DFT-r2SCAN run on tetragonal Mg4RhNi(1 0 0) surface (No. 97), 6.2 Å film finished: surface energy = 1.48 J/m2